{"compound": "amorphous InGaZnO4 of low density (5.53 g/cm³)", "system": "O atom (neighbours In at 2.05 Å (which has 5 O), In at 2.11 Å (4 O), In at 2.12 Å (6 O); 3.26 Å from the defect) at an O vacancy (charge +1; the missing O was bonded to 3 In and 1 Ga; nearest metals In at 1.8 Å, Ga at 2.0 Å, In at 2.5 Å, In at 2.6 Å and Zn at 3.2 Å)", "method": "r²SCAN", "remark": "a learned potential made the glass; this form is never the stable one in HSE06", "net s spin on the atom (in its PAW sphere) [electrons]": 0.004, "net p spin on the atom (in its PAW sphere) [electrons]": 0.057}